Calculated properties

Crystal & Case & Functional & Remark & Result \\
\hline
amorphous mixed oxide of indium, gallium and zinc in the atomic proportions 2:1:2 & O atom (bonded to 2 In and 1 Ga; 2.56 Å from the defect) at interstitial H (charge +1; as a hydroxyl; nearest metals In at 2.5 Å, In at 2.5 Å, In at 2.7 Å, Zn at 3.0 Å and In at 3.3 Å) & LAK on r2SCAN geometries & such values missed their lab check; a learned potential made the glass & ¹⁷O quadrupolar coupling constant C_Q 4.98 MHz \\
amorphous In-Ga-Zn oxide (In:Ga:Zn = 5:1:6) & O atom (bonded to 1 In and 4 Zn; to 2 In and 2 Zn without the defect; 3.71 Å from the defect) at interstitial H (charge -1; as a hydroxyl; nearest metals Zn at 2.2 Å, Zn at 2.4 Å, In at 2.5 Å, Zn at 2.7 Å and In at 2.7 Å) & HSE06 on r2SCAN geometries & such values missed their lab check; a learned potential made the glass; it may ionize in a larger cell; metals trap two of the electrons, and in HSE06 such forms are almost never as stable as charge +1 & ¹⁷O quadrupolar coupling constant C_Q 3.37 MHz \\
amorphous ternary oxide containing gallium and zinc in a mole ratio of 2 to 1 & O atom (bonded to 2 Ga and 1 Zn; 3.39 Å from the defect) at an O vacancy holding one H (charge -1; as H on metal; the missing O was bonded to 3 Ga; nearest metals Ga at 1.2 Å, Ga at 1.8 Å, Ga at 2.8 Å, Ga at 2.9 Å and Zn at 3.5 Å) & HSE06 on r2SCAN geometries & such values missed their lab check; a learned potential made the glass; metals trap two of the electrons & ¹⁷O quadrupolar coupling constant C_Q 5.71 MHz \\
amorphous ternary oxide containing indium and gallium in a mole ratio of 1 to 2 & O atom (bonded to 1 In and 2 Ga at 1.83 to 2.11 Å) (the higher in coupling of 2 such), non-defective cell, melt-quench realization 7 & r2SCAN & such values missed their lab check; a learned potential made the glass & ¹⁷O quadrupolar coupling constant C_Q 5.52 MHz; asymmetry parameter η of the electric field gradient tensor 0.36 \\
amorphous ternary oxide containing indium and gallium in a mole ratio of 1 to 5 & O atom (bonded to 1 In and 2 Ga at 1.80 to 2.07 Å), non-defective cell, melt-quench realization 8 & HSE06 on r2SCAN geometries & such values missed their lab check; a learned potential made the glass & ¹⁷O quadrupolar coupling constant C_Q 5.19 MHz \\
amorphous ternary oxide containing indium and zinc in a mole ratio of 2 to 1 & O atom (bonded to 4 In; to 3 In without the defect; 3.67 Å from the defect) at an O vacancy holding one H (charge -1; as H on metal; the missing O was bonded to 2 In and 2 Zn; nearest metals Zn at 2.1 Å, Zn at 2.2 Å, In at 2.5 Å, In at 2.5 Å and In at 3.2 Å) & LAK on r2SCAN geometries & such values missed their lab check; a learned potential made the glass; the structure isn't a minimum in HSE06; it may ionize in a larger cell; metals trap two of the electrons, and in HSE06 such forms are almost never as stable as charge +1; includes a lasting rearrangement of the glass & ¹⁷O quadrupolar coupling constant C_Q 2.65 MHz \\
amorphous In-Ga-Zn oxide (In:Ga:Zn = 4:1:1) & O atom (bonded to 3 In and 1 Zn; 3.34 Å from the defect) at an O vacancy (charge +2; the missing O was bonded to 4 In; nearest metals In at 2.0 Å, In at 2.3 Å, In at 2.5 Å, In at 2.6 Å and In at 3.1 Å) & HSE06 on r2SCAN geometries & such values missed their lab check; a learned potential made the glass; includes a lasting rearrangement of the glass & ¹⁷O quadrupolar coupling constant C_Q 1.31 MHz \\
amorphous mixed oxide of indium, gallium and zinc in the atomic proportions 2:3:1 & O atom (bonded to 3 In; 2.73 Å from the defect) at an O vacancy (charge +2; the missing O was bonded to 2 In, 1 Ga and 1 Zn; nearest metals In at 2.3 Å, Zn at 2.3 Å, In at 2.9 Å, Ga at 2.9 Å and Ga at 3.4 Å) & r2SCAN & such values missed their lab check; a learned potential made the glass & ¹⁷O quadrupolar coupling constant C_Q 5.37 MHz; asymmetry parameter η of the electric field gradient tensor 0.44 \\
amorphous Ga2O3 & O atom (bonded to 3 Ga at 1.87 to 1.91 Å), defect-free, quenched sample 8 & HSE06 on r2SCAN geometries & such values missed their lab check; a learned potential made the glass & ¹⁷O quadrupolar coupling constant C_Q 6.27 MHz \\
amorphous mixed oxide of indium, gallium and zinc in the atomic proportions 2:1:3 & O atom (bonded to 1 In and 3 Zn; 3.04 Å from the defect) at interstitial H (charge +1; as a hydroxyl; nearest metals In at 2.7 Å, In at 2.8 Å, Zn at 2.8 Å, Zn at 2.8 Å and Ga at 3.1 Å) & r2SCAN & such values missed their lab check; a learned potential made the glass; includes a lasting rearrangement of the glass & ¹⁷O quadrupolar coupling constant C_Q 3.24 MHz; asymmetry parameter η of the electric field gradient tensor 0.77 \\
amorphous ternary oxide containing indium and gallium in a mole ratio of 1 to 1 & O atom (bonded to 3 In and 1 Ga; 3.09 Å from the defect) at an O vacancy (charge 0; the missing O was bonded to 1 In and 2 Ga; nearest metals Ga at 1.5 Å, In at 1.6 Å, Ga at 2.6 Å, Ga at 3.3 Å and In at 3.4 Å) & r2SCAN & such values missed their lab check; a learned potential made the glass & ¹⁷O quadrupolar coupling constant C_Q -1.88 MHz; asymmetry parameter η of the electric field gradient tensor 0.83 \\
amorphous ternary oxide containing indium and gallium in a mole ratio of 2 to 1 & O atom (bonded to 2 In and 2 Ga at 1.90 to 2.28 Å), non-defective cell, melt-quench realization 8 & HSE06 on r2SCAN geometries & such values missed their lab check; a learned potential made the glass & ¹⁷O quadrupolar coupling constant C_Q -3.74 MHz \\
amorphous ternary oxide containing gallium and zinc in a mole ratio of 1 to 5 & O atom (neighbours Ga at 1.83 Å (which has 4 O), Zn at 2.04 Å (4 O), Zn at 2.08 Å (4 O), Zn at 2.23 Å (5 O); 3.88 Å from the defect) at an O vacancy (charge +2; the missing O was bonded to 4 Zn; nearest metals Zn at 1.6 Å, Zn at 1.9 Å, Zn at 2.2 Å, Zn at 2.5 Å and Zn at 3.1 Å) & HSE06 on r2SCAN geometries & such values missed their lab check; a learned potential made the glass; includes a lasting rearrangement of the glass; the sign means little, as η is near 1 & ¹⁷O quadrupolar coupling constant C_Q 2.91 MHz; asymmetry parameter η of the electric field gradient tensor 0.93 \\
amorphous ternary oxide containing gallium and zinc in a mole ratio of 5 to 1 & O atom (bonded to 3 Ga at 1.85 to 1.90 Å) (the higher in coupling of 2 such), non-defective cell, melt-quench realization 3 & HSE06 on r2SCAN geometries & such values missed their lab check; a learned potential made the glass & ¹⁷O quadrupolar coupling constant C_Q 6.44 MHz \\
a-InGaZnO4 (cooling rate 270 K/ps) & O atom (bonded to 1 In, 1 Ga and 1 Zn; 2.97 Å from the defect) at an O vacancy holding one H (charge -1; as H on metal; the missing O was bonded to 1 In, 1 Ga and 2 Zn; nearest metals Ga at 1.7 Å, Zn at 1.9 Å, In at 2.1 Å, Zn at 2.2 Å and Zn at 3.4 Å) & LAK on r2SCAN geometries & such values missed their lab check; a learned potential made the glass; metals trap two of the electrons, and in HSE06 such forms are almost never as stable as charge +1 & ¹⁷O quadrupolar coupling constant C_Q 3.69 MHz \\
amorphous In-Ga-Zn oxide (In:Ga:Zn = 10:1:1) & O atom (bonded to 3 In and 1 Ga at 1.87 to 2.56 Å), defect-free, quenched sample 6 & r2SCAN & such values missed their lab check; a learned potential made the glass & ¹⁷O quadrupolar coupling constant C_Q 3.38 MHz; asymmetry parameter η of the electric field gradient tensor 0.26 \\